elementary step SiH$_3$Cl* → SiH$_2$Cl* + H* on the Si termination of tetragonal MoSi$_2$(112) at 5.6 nm⁻² I precoverage, lateral cell area: 1.24 nm² | RPBE//rev-vdW-DF2 (remark: the surface itself rearranges; the layer rearranges into a higher form than its reference, and a lower one may exist; the search may have missed a lower arrangement of the layer; it binds differently on the clean surface) | transition-state destabilization relative to the clean surface, both energies referenced to the gas (positive = less stable): 1.89 eV